Computed values

formula & space group & case & functional & remark & result \\
\hline
Pt3In7 & Im-3m, No. 229 & - & OFR2 & doubtful & near-Fermi-level density of states (DOS, window half-width ≈ 0.4 eV) 0.287 states/eV per atom \\
Pb3Sn2HgTe6 & C2/m, No. 12 & - & PBEsol & - & near-Fermi-level density of states (DOS, window half-width ≈ 0.4 eV) 0.265 states/eV per atom \\
TaNbVWTe8 & Cm, No. 8 & +4.5% biaxial strain in (100), no Poisson relaxation & rVV10 & - & near-Fermi-level density of states (DOS, window half-width ≈ 0.4 eV) 0.628 states/eV per atom; near-EF spin polarization -7.49 %; largest local spin magnetic moment μ_spin 1.432 μB; E(ε) − E(0) 41.31 meV per atom; mean in-plane stress (negative in compression) 4.898 GPa \\
HfTi2Te6 & P-31m, No. 162 & P-31m-ordered, unlike-pair fraction 33% & HSE06+D3(BJ) & - & near-Fermi-level density of states (DOS, window half-width ≈ 0.4 eV) 0.277 states/eV per atom \\
W5MoN6 & P3m1, No. 156 & (0001) biaxial strain, ε = +1% & r2SCAN+SOC & - & near-Fermi-level density of states (DOS, window half-width ≈ 0.4 eV) 0.652 states/eV per atom \\
Sr6TaO8 & Fm-3m, No. 225 & - & revTPSS & - & near-Fermi-level density of states (DOS, window half-width ≈ 0.4 eV) 0.297 states/eV per atom \\
Ta2AsP & Imm2, No. 44 & Imm2-ordered, unlike-pair fraction 33% & r2SCAN & - & near-Fermi-level density of states (DOS, window half-width ≈ 0.4 eV) 0.184 states/eV per atom; ΔE relative to the Imm2 ordered structure (17% unlike pairs) -1.264 meV per atom \\
Mo2WCo5Ni4 & Pmm2, No. 25 & at 4 GPa & r2SCAN & - & near-Fermi-level density of states (DOS, window half-width ≈ 0.4 eV) 1.079 states/eV per atom \\
SnP2 & Pa-3, No. 205 & - & HSE06 & - & near-Fermi-level density of states (DOS, window half-width ≈ 0.4 eV) 0.145 states/eV per atom \\
Sr2Au10AlGa & P-4m2, No. 115 & - & LDA+SOC & - & near-Fermi-level density of states (DOS, window half-width ≈ 0.4 eV) 0.357 states/eV per atom \\
HfZrSn2As2 & I-4m2, No. 119 & - & PBEsol & - & near-Fermi-level density of states (DOS, window half-width ≈ 0.4 eV) 0.432 states/eV per atom; total energy with respect to the P4mm-ordered phase -1.118 meV per atom \\
Y2Au2ZnHg2 & P1, No. 1 & - & r2SCAN & doubtful: a label or description may not fit the structure that was computed & near-Fermi-level density of states (DOS, window half-width ≈ 0.4 eV) 0.477 states/eV per atom \\